Calculated properties

## ruthenium monosilicide (Pm-3m), vacancy-mediated migration of osmium, replacing ruthenium, with a ruthenium-site vacancy as its partner
optB86b-vdW on r²SCAN geometries results
remark: not checked against measurements; sensitive to the numerical settings; activation energies built on it missed their lab check
3D migration barrier: 4.35 eV
E_saddle,max (solute hops) − E_min (solute–vacancy pair): 4.35 eV

## tantalum(III) nitride (P-6m2), antimony diffusing interstitially
RPBE on r²SCAN geometries results
remark: not checked against measurements
migration barrier within the (001) plane: 4.55 eV
upper bound on the migration barrier for three-dimensional diffusion: 5.99 eV
transition-state solution energy of Sb, highest saddle, vs. elemental bulk Sb: 18.36 eV
energy of the true interstitial relative to the lowest-energy configuration, in which it occupies a host site: 2.78 eV
diffusion barrier between interstitial sites, excluding paths that rest on a host atom's site: 2.35 eV